Simulation summary

Formula; Case; Functional; Remark; Result
clean ruthenium (0001) surface; "reaction HfCl4 → HfCl3* + Cl* at a full inhibitor layer of benzotriazole (bound by benzotriazole → C6H5N3*; 1.9 per nm²), less one molecule per cell,, 1.57 nm² surface unit cell"; r2SCAN+rVV10; not checked against measurements; "transition-state energy (relative to the separated reactants) -3.03 eV; activation barrier (from the adsorbed state) 0.07 eV; shift of the transition-state energy by the inhibitor (inhibited less uninhibited surface, each at its best site) -0.21 eV; reaction energy (from the separated reactants to the adsorbed products) -3.07 eV"
amorphous SiO2 surface bearing 4.1 OH groups per nm²; "reaction O-H* + Hf(NMe2)4 → O-Hf(NMe2)3* + HNMe2 (Hf(NMe2)4 = tetrakis(dimethylamido)hafnium) at a full inhibitor layer of butanoic acid (bound by nPrCOOH + OH* → C4H7O2* + H2O; 3.4 per nm²), less one molecule per cell,, 1.45 nm² surface unit cell"; r2SCAN+rVV10; "not checked against measurements; from a constrained structure, not a true saddle; one patch of a glass that a learned potential made; the slab has a lower form; the true top may be higher"; "transition-state energy (relative to the separated reactants) -0.84 eV; activation barrier (from the adsorbed state) 0.19 eV"
native-oxide model for ruthenium consisting of a disordered RuO2 layer on Ru(0001) with 3.8 OH per square nanometre; "reaction Ru(tmm)(CO)3 → Ru(tmm)(CO)2* + CO (Ru(tmm)(CO)3 = tricarbonyl(trimethylenemethane)ruthenium) at a full inhibitor layer of acetic acid (bound by AcOH + OH* → C2H3O2* + H2O; 3.8 per nm²), 1.57 nm² surface unit cell"; r2SCAN+rVV10; "not checked against measurements; from a constrained structure, not a true saddle; one patch of a glass that a learned potential made; the true top may be higher"; "transition-state energy (relative to the separated reactants) 0.73 eV; activation barrier (from the adsorbed state) 1.60 eV; shift of the transition-state energy by the inhibitor (inhibited less uninhibited surface, each at its best site) 0.41 eV"
amorphous Si3N4 with surface densities of 4.3 NH2 and 4.3 NH per nm²; reaction N-H* + PCl3 → N-PCl2* + HCl, 1.16 nm² surface unit cell; HSE06-D3(BJ)//r2SCAN+rVV10; "r2SCAN+rVV10 missed its lab check on barriers; its edge-sharing tetrahedra may be unusually reactive; one patch of a glass that a learned potential made; the slab has a lower form"; transition-state energy (relative to the separated reactants) -0.51 eV
Si28B6P4O75 glass (a borophosphosilicate with Si, B and P in the atomic proportions 14:3:2); reaction B-O + H2 → B-H + H-O of one molecule with one B-O bond, one site chosen for a low-lying TS, bond length 1.37 Å, attacked B neighbors: 3 O, leaving O neighbors: 1 B + 1 Si, B–O–Si angle: 129°; r2SCAN+rVV10; "barely checked against measurements; the glass is a bond-switching model; probably about 0.2 eV too low, to judge by coupled cluster on molecules; the highest of 2 saddles"; "transition-state energy (relative to the free gas and the empty glass) 1.74 eV; activation barrier (from the molecule's lowest state beside the bond) 1.37 eV"
clean tungsten (110) surface; "reaction Mo(NtBu)2(NMe2)2 → Mo(NtBu)2(NMe2)* + NMe2* (Mo(NtBu)2(NMe2)2 = bis(tert-butylimido)bis(dimethylamido)molybdenum) at a full inhibitor layer of aniline (bound by aniline → C6H6N* + ½ H2; 2.0 per nm²), 1.48 nm² surface unit cell"; optB88-vdW//r2SCAN+rVV10; "not checked against measurements; an unconfirmed saddle"; "transition-state energy (relative to the separated reactants) 0.09 eV; activation barrier (from the adsorbed state) 1.36 eV; shift of the transition-state energy by the inhibitor (inhibited less uninhibited surface, each at its best site) 4.88 eV"
adsorbate-free Ge(001)-(2×1); "reaction PH3(g) → PH2* + H* (dissociative adsorption; PH2 goes to the Ge atom and H to the P atom) at the two atoms of one dimer (bare Ge and bare P), surface cell area 2.56 nm²"; r2SCAN+rVV10; this method missed its lab check on barriers; "transition-state energy (relative to the separated reactants) -0.07 eV; reverse barrier 1.24 eV"
clean copper (111) surface; "reaction HfCp(NMe2)3 → Hf(C5H5)(NMe2)2* + NMe2* (HfCp(NMe2)3 = (cyclopentadienyl)tris(dimethylamido)hafnium) at a full inhibitor layer of acetylacetone (enol) (bound by Hacac → C5H7O2* + ½ H2; 2.7 per nm²), less one molecule per cell,, 1.48 nm² surface unit cell"; r2SCAN+rVV10; "not checked against measurements; an unconfirmed saddle; the inhibitors move aside, over an unknown barrier"; "transition-state energy (relative to the separated reactants) 0.04 eV; activation barrier (from the adsorbed state) 1.18 eV; shift of the transition-state energy by the inhibitor (inhibited less uninhibited surface, each at its best site) 0.81 eV"
amorphous MoO3 with 4.1 OH per nm² (a model of molybdenum's native oxide); "reaction O-H* + MoCl5 → O-MoCl4* + HCl at a full inhibitor layer of ethanol (bound by EtOH + OH* → C2H5O* + H2O; 3.4 per nm²), less one molecule per cell,, 1.46 nm² cell"; rev-vdW-DF2//r2SCAN+rVV10; "not checked against measurements; a structure isn't fully relaxed; from a constrained structure, not a true saddle; its electronic state is in doubt; one patch of a glass that a learned potential made; the top may be a constrained point on the way into the layer"; "transition-state energy (relative to the separated reactants) -0.83 eV; activation barrier (from the adsorbed state) 0.51 eV; shift of the transition-state energy by the inhibitor (inhibited less uninhibited surface, each at its best site) -0.61 eV"
clean molybdenum (110) surface; "reaction Mo(NMe2)4 → Mo(NMe2)3* + NMe2* (Mo(NMe2)4 = tetrakis(dimethylamido)molybdenum) at a full inhibitor layer of bis(dimethylamino)dimethylsilane (bound by SiMe2(NMe2)2 → SiC6H17N2* + ½ H2; 2.0 per nm²), 1.54 nm² surface unit cell"; optB88-vdW//r2SCAN+rVV10; "not checked against measurements; an unconfirmed saddle; its electronic state is in doubt; the inhibitors move aside, over an unknown barrier"; "transition-state energy (relative to the separated reactants) 1.30 eV; activation barrier (from the adsorbed state) 2.02 eV; shift of the transition-state energy by the inhibitor (inhibited less uninhibited surface, each at its best site) 5.14 eV"
amorphous HfO2 surface bearing 6.7 OH groups per nm²; "reaction [C6H6N]* + HfCp2Cl2 → Cl* + [C6H6N]Hf(C5H5)2Cl (HfCp2Cl2 = dichlorobis(cyclopentadienyl)hafnium) at a full inhibitor layer of aniline (bound by aniline + OH* → C6H6N* + H2O; 4.2 per nm²), 1.19 nm² surface unit cell"; rev-vdW-DF2//r2SCAN+rVV10; "not checked against measurements; one patch of a glass that a learned potential made"; "transition-state energy (relative to the separated reactants) 1.70 eV; activation barrier (from the adsorbed state) 2.33 eV; reaction energy (from the separated reactants to the adsorbed products) -0.31 eV; reaction energy (from the separated reactants to the separated products) 0.66 eV"
bare NiAl(110); reaction MoO2Cl2 → MoOCl2* + O*, 0.92 nm² cell; optB88-vdW//r2SCAN+rVV10; "r2SCAN+rVV10 missed its lab check on barriers; other bonds change too"; transition-state energy (relative to the separated reactants) -1.80 eV
hydroxylated m-ZrO2(-111), bridging OH coverage 4.5 nm⁻²; "reaction O-[C4H12NSi]* + HfCl4 → O-HfCl3* + [C4H12NSi]Cl* at a full inhibitor layer of bis(dimethylamino)dimethylsilane (bound by SiMe2(NMe2)2 + H* → SiC4H12N* + C2H7N; 2.3 per nm²), less one molecule per cell,, 1.33 nm² surface unit cell"; rev-vdW-DF2//r2SCAN+rVV10; not checked against measurements; "transition-state energy (relative to the separated reactants) -0.38 eV; activation barrier (from the adsorbed state) 2.37 eV; reaction energy (from the separated reactants to the adsorbed products) -1.45 eV"
amorphous MgSiO3; reaction Mg-O + H2O → Mg-OH + H-O of one molecule with one Mg-O bond, lowest found in a search over such bonds; r2SCAN+rVV10; "barely checked against measurements; a learned potential made the glass; probably about 0.2 eV too low, to judge by coupled cluster on molecules; the search is unsure in glasses with a metal; the molecule may have easier ways to react; the attacked bond doesn't fully break"; transition-state energy (relative to the free gas and the empty glass) -0.87 eV
amorphous SiOₓ with x = 1.5 (modelled as Si44O66); reaction Si-O + H2O → Si-OH + H-O of one molecule with one Si-O bond, mean over 3 typical bonds; PBE0-D3(BJ) on r2SCAN+rVV10 geometries; "barely checked against measurements; the glass is a bond-switching model; probably about 0.2 eV too low, to judge by coupled cluster on molecules; at some sites the attacked bond doesn't fully break; at some sites a higher saddle may lie on the way"; "transition-state energy (relative to the free gas and the empty glass) 1.47 eV; activation barrier (from the molecule's lowest state beside the bond) 1.74 eV"
amorphous Al2O3 with 7.2 OH per nm²; "reaction Mo(cht)(CO)3 → Mo(cht)(CO)2* + CO (Mo(cht)(CO)3 = tricarbonyl(cycloheptatriene)molybdenum) at a full inhibitor layer of butylphosphonic acid (bound by BuPO3H2 + OH* → PC4H10O3* + H2O; 5.4 per nm²), 1.11 nm² cell"; optB88-vdW//r2SCAN+rVV10; "not checked against measurements; from a constrained structure, not a true saddle; one patch of a glass that a learned potential made; the reference layer relaxed to a lower form; the slab has a lower form"; "transition-state energy (relative to the separated reactants) 13.06 eV; activation barrier (from the adsorbed state) 14.02 eV; shift of the transition-state energy by the inhibitor (inhibited less uninhibited surface, each at its best site) 12.91 eV"